First-principles data

Ba2CuTaTe5 (P1) by DFT-r2SCAN -> volume 34.2 Å³/atom
wurtzite MgTe (P63mc), gap: G0W0, wavelength: 589, thickness: 500 by an independent-particle absorption spectrum (r²SCAN+rVV10, shifted to G0W0's gap) -> calculated height of the onset of absorption above the band gap 0.02 eV, refractive index at 589 nm 2.26, birefringence at 589 nm 0.017
AgCaTe2 (#1) by DFT-r2SCAN -> calculated least direct gap 0.19 eV
MgGa2TiO6 (R3) by DFT-r2SCAN -> density 5.16 g/cm³, energy above competing phases 44 meV/atom, cohesive energy 5.54 eV/atom
Ir2O3 (Pn-3m) by DFT-r2SCAN -> magnetic moment 0.00 μB/atom
chalcopyrite AlCuS2 by diffusion Monte Carlo on cohesion (with LDA's fixed nodes) -> cohesive energy by diffusion Monte Carlo 4.06 eV per atom
VCuSi2 (P4/nmm) by DFT-r2SCAN -> density 5.66 g/cm³, energy above competing phases 32 meV/atom, cohesive energy 4.80 eV/atom, states at Fermi level 0.18 per eV per atom
post-aragonite CaCO3(201) slab by DFT-r2SCAN (remark: perhaps lowered by a distortion) -> surface energy 0.31 J/m2 [measured: CaCO3 (R-3c): surface energy = 0.23 J/m² (single crystal, 298 K)]
Cu2Pd3Ni (#123) by DFT-r2SCAN (remark: the magnetic order is undecided) -> largest atomic moment 1.11 μB
Mo2NiO7 (#141) by r²SCAN+U+rVV10 -> formation energy -1.50 eV/atom
KSr3RuO6 (R-3c) by DFT-r2SCAN -> bulk modulus 90 GPa
NaLi3Mo2Tc2O12 (Pn-3) by r²SCAN+U -> volume 10.3 Å³/atom